First-principles data

Within PET-OMAD-S (machine-learned potential), TiTa2Ru3 (P4/mmm) is found to have an E_f of -0.46 eV per atom.
CaMgS2 (P4/mmm) was studied in PET-OMat-S (machine-learned potential), where its E_f equals -1.72 eV per atom.
Sr3TaVO8 (R3m) was studied in hybrid DFT (HSE06), where its E_f equals -2.98 eV per atom.
Hg2SnGeP4 (I-4) was studied in PET-OMat-S (machine-learned potential), where its E_f equals 0.03 eV per atom.
Ga7As6Bi (I-4m2) was studied in DFT (PBEsol), where its E_f equals -0.23 eV per atom.
ZnSiO3 (Ibam) was studied in SevenNet-0 (machine-learned potential), where its E_f equals -2.28 eV per atom. As measured, ZnSiO3 (phase not stated) has a formation enthalpy of -306.95 kcal/mol (298 K).
Within r²SCAN+rVV10, V6N (P-31m) (remark: doubtful: it includes the strain energy of another functional's geometry) is found to have an E_f of -0.34 eV per atom.
Within WC, In2ZnSnN4 (Pm) (remark: doubtful: it includes the strain energy of another functional's geometry) is found to have an E_f of 0.02 eV per atom.
Within r²SCAN+D3(BJ), Bi2Sb2SeSTe4 (P2/m) is found to have an E_f of -0.27 eV per atom.
Within DFT (PBEsol), Ca2AuMg (P4/mmm) is found to have an E_f of -0.36 eV per atom.
Within SCAN, Na2MgGeTe4 (I-42m) (remark: doubtful: it includes the strain energy of another functional's geometry) is found to have an E_f of -0.68 eV per atom.
HfZrZnIn (I4/mmm) was studied in PET-OMAD-S (machine-learned potential), where its E_f equals -0.29 eV per atom.